Simulation summary

Q: What does r2SCAN+rVV10 give for one Re atom on free-standing graphene with a four-atom hole (one C and its three neighbours) whose 6 rim atoms each carry one H (remark: this method missed its lab check; a second code binds it more weakly)?
A: The transition-state energy relative to the isolated atom, for passage through the sheet is -1.44 eV.

Task: estimate the RPBE on r2SCAN+rVV10 geometries result for single Co atom on a suspended 1T-PtSe₂ monolayer containing a single Pt vacancy (remark: the same calculation in r2SCAN+rVV10 missed its lab check; may not be converged).
Answer: transition-state energy relative to the isolated atom, for passage through the sheet -1.58 eV and energy relative to an adatom on the pristine sheet at the transition state for passing through 0.11 eV